Simulation summary

Q: What does HSE06 on r2SCAN geometries give for an O atom (neighbours In at 2.03 Å (which has 5 O), In at 2.04 Å (5 O), In at 2.36 Å (6 O); 3.99 Å from the defect) at an O vacancy (charge 0; the missing O was bonded to 1 In, 1 Ga and 2 Zn; nearest metals In at 1.6 Å, Zn at 1.8 Å, Ga at 2.3 Å, Zn at 2.8 Å and Ga at 3.4 Å) in melt-quenched amorphous InGaZnO₄ (quench rate 270 K/ps) (remark: such values missed their lab check; a learned potential made the glass)?
A: The nuclear quadrupole coupling constant C_Q of ¹⁷O is 4.15 MHz and the EFG asymmetry parameter η is 0.41.